When the monoclinic CdLi<sub>2</sub>S<sub>4</sub>Sn(100) surface (space group C2/m) is calculated with HSE06, as a correction to r2SCAN+rVV10 (remark: about 0.7 eV more on a face of like energy), the IP (HSE06, most stable facet) is 6.31 eV and the HSE06 electron affinity is 3.74 eV.

We ran r²SCAN on CsCl-type InLa and found that its total magnetic moment per atom is 0.00 μB/atom.

When the trigonal Gd<sub>3</sub>O<sub>4</sub>(0001) surface (space group P-3m1) is calculated with r²SCAN, the E<sub>surf</sub> is 0.77 J m-2.

When monoclinic As<sub>6</sub>BeSi<sub>3</sub>Zn<sub>2</sub> (space group C2) is calculated with r²SCAN, the total magnetic moment per atom is 0.00 μB/atom.

When a neutral oxygen vacancy defect (Vac<sub>O</sub>) in cubic perovskite BaFeO<sub>3</sub> is calculated with r2SCAN+U, the vacancy-induced change in total magnetic moment is 1.68 Bohr magnetons.

When the (0001) surface of AlSiTe3 (space group P-31m) is calculated with r2SCAN+D4, the E<sub>surf</sub> is 0.11 J m-2.

When the (110) surface of Th3PaC4 (space group P4/mmm) is calculated with r2SCAN+rVV10, the work function φ is 2.43 eV.

When cubic O<sub>6</sub>SiSr<sub>2</sub>Ti (space group Fm-3m) is calculated with HSE, the calculated band gap E<sub>g</sub> is 3.95 eV.

When the (210) surface of PbMg2O4 (space group Fd-3m) is calculated with r²SCAN (remark: may be polar), the E<sub>surf</sub> is 1.70 J m-2.

When tetragonal N<sub>2</sub>TeZr<sub>2</sub> (space group P4<sub>2</sub>/nmc) is calculated with HSE, the calculated band gap E<sub>g</sub> is 1.53 eV.

When the tetragonal Al<sub>19</sub>Sc<sub>4</sub>Ti<sub>3</sub>Zr<sub>2</sub>(117) surface (space group P4/mmm) is calculated with r2SCAN+rVV10, the work function φ is 4.36 eV.

When monoclinic GaHfScSe<sub>4</sub> (space group P2<sub>1</sub>/m) is calculated with r2SCAN+rVV10, the total magnetic moment per atom is 0.00 μB/atom.

When the trigonal Ba<sub>3</sub>N<sub>21</sub>Ti<sub>14</sub>(10-12) surface (space group P3) is calculated with r²SCAN, the E<sub>surf</sub> is 1.13 J m-2.

We ran r²SCAN on the (11-21) surface of Mo3AlB8 (space group P6/mmm) and found that its E<sub>surf</sub> is 1.27 J m-2.

We ran r²SCAN on cubic CNb and found that its formation energy from the elements is -0.64 eV per atom. When it is measured, the formation enthalpy is -138.9 kJ/mol (298 K).

When the orthorhombic CaO<sub>32</sub>SSc<sub>7</sub>V<sub>7</sub>(010) surface (space group Fmm2) is calculated with r²SCAN, the E<sub>surf</sub> is 0.58 J m-2.

When monoclinic CsMo<sub>3</sub>RbSb<sub>3</sub>Se<sub>3</sub>Tc<sub>3</sub> (space group P2<sub>1</sub>/m) is calculated with LDA, the shear modulus G is 17 GPa and the modulus of elasticity is 44 GPa.

We ran r2SCAN+U on monoclinic O<sub>4</sub>WZn<sub>2</sub> (space group C2/c) and found that its V/N is 13.4 Å³ per atom.

We ran r2SCAN+rVV10 on orthorhombic Cd<sub>2</sub>Hg<sub>6</sub>K<sub>3</sub>S<sub>12</sub>V (space group I222) and found that its total magnetic moment per atom is 0.00 μB/atom.

When the (100) surface of CaYAlO4 (space group I4mm) is calculated with G0W0@r2SCAN, with the vacuum from r2SCAN (remark: about 0.7 eV more on a face of like energy), the G₀W₀ ionization energy (IE) of the lowest-energy facet is 6.46 eV and the one-shot GW electron affinity at the most stable facet is 0.37 eV.

We ran r²SCAN on tetragonal BiMgRb (space group P4/nmm) and found that its bulk elastic modulus is 20 GPa.

We ran r2SCAN+U on monoclinic CoLa<sub>8</sub>Ni<sub>3</sub>O<sub>16</sub> (space group C2/m) (remark: the magnetic order is undecided) and found that its total magnetic moment per atom is 0.04 μB/atom.

When monoclinic HKO<sub>3</sub>Te (space group P2<sub>1</sub>/c) is calculated with HSE, the calculated band gap E<sub>g</sub> is 3.65 eV.

When tetragonal Ag<sub>5</sub>Cu (space group P4/mmm) is calculated with r²SCAN, the total magnetic moment per atom is 0.00 μB/atom.

We ran r²SCAN on the tetragonal Cr<sub>2</sub>MnO<sub>6</sub>(001) surface (space group P4<sub>2</sub>/mnm) and found that its work function φ is 7.24 eV.

When tetragonal O<sub>4</sub>PbSn<sub>2</sub> (space group P4<sub>2</sub>/mbc) is calculated with r²SCAN, the r2SCAN-calculated ε<sub>inf</sub> is 6.44.

When monoclinic FeSe<sub>2</sub> (space group P2<sub>1</sub>/c) is calculated with r2SCAN+rVV10, the total magnetic moment per atom is 0.00 μB/atom.

We ran HSE on cubic N<sub>2</sub>O<sub>6</sub>Sr (space group Pa-3) and found that its calculated band gap E<sub>g</sub> is 5.87 eV.

We ran r²SCAN on cubic Ge<sub>3</sub>Ru<sub>4</sub>V (space group Im-3m) and found that its V/N is 13.5 Å³ per atom.

When tetragonal Ba<sub>2</sub>O<sub>5</sub>RbV (space group I4/mcm) is calculated with r²SCAN, the bulk elastic modulus is 58 GPa.

When RbCu2TaTe4 (space group Ama2) is calculated with r2SCAN+rVV10, the bulk elastic modulus is 24 GPa.

When triclinic F<sub>2</sub>HKO<sub>6</sub>Te<sub>2</sub> (space group P1) is calculated with r2SCAN+rVV10, the bulk elastic modulus is 45 GPa.